Compound, System, Method, Remark, Quadrupole coupling C_Q of ¹⁷O [MHz], Field-gradient asymmetry η
InGaZnO4 (amorphous), "O atom (bonded to 1 Ga and 2 Zn at 1.83 to 2.02 Å), quenched sample no. 8, free of defects", DFT-r2SCAN, such values missed their lab check; a learned potential made the glass, 5.23, 0.47